At the DFT-HSE06 level, a (100)-oriented ordered In<sub>0.8</sub>Al<sub>0.2</sub>N surface [I-4m2] (6.9 Å film) (remark: doubtful: the cells may differ in a second way, such as a distortion that only some of them made, so their differences needn't come from the stated change) shows an E<sub>vac</sub> − E<sub>CBM</sub> of 4.3 eV. At the HSEsol level, a (11-20)-oriented InS<sub>2</sub>Sc surface [P6<sub>3</sub>/mmc] (7.3 Å film) shows an E<sub>vac</sub> − E<sub>CBM</sub> of 2.8 eV. At the DFT-PBEsol level, the (100) surface of In2Ga3As3Sb2 [Imm2] (4.2 Å film) shows an E<sub>vac</sub> − E<sub>CBM</sub> of 3.8 eV. At the DFT (LDA) level, a (11-20)-oriented BrHSSr surface [P6<sub>3</sub>mc] (11.7 Å film) shows an E<sub>vac</sub> − E<sub>CBM</sub> of 2.5 eV. According to DFT-PBEsol, a (111)-oriented H<sub>6</sub>Mg<sub>2</sub>Ru surface [Fm-3m] (11.4 Å film) has an E<sub>vac</sub> − E<sub>CBM</sub> of 2.3 eV. At the DFT-r2SCAN level, the (010) surface of RbGeF2Cl [P21/m] (18.0 Å film) shows an E<sub>vac</sub> − E<sub>CBM</sub> of 2.2 eV. At the r²SCAN+D4 level, a neutral S-on-Te antisite in a sheet of Bi2STeI2 (36-atom cell) (remark: doubtful) shows an E<sub>vac</sub> − E<sub>CBM</sub> of 4.6 eV. According to BEEF-vdW, the (010) surface of Pb5CdS6 [C2/m] (12.3 Å film) has an E<sub>vac</sub> − E<sub>CBM</sub> of 3.5 eV. At the DFT-HSE06 level, a (100)-oriented MoSi<sub>2</sub>Ta<sub>2</sub> surface [P4/mbm] (6.5 Å film) shows an E<sub>vac</sub> − E<sub>CBM</sub> of 4.4 eV. According to rev-vdW-DF2, a (001)-oriented anticotunnite Li<sub>2</sub>O surface (11.7 Å film) has an E<sub>vac</sub> − E<sub>CBM</sub> of 1.5 eV. At the HISS level, a (100)-oriented ordered In<sub>0.5</sub>Ga<sub>0.25</sub>Al<sub>0.25</sub>Te surface [C2] (7.0 Å film) shows an E<sub>vac</sub> − E<sub>CBM</sub> of 3.8 eV. At the r²SCAN+rVV10 level, a (010)-oriented CFSr surface [C2/m] (6.1 Å film) shows an E<sub>vac</sub> − E<sub>CBM</sub> of 0.8 eV.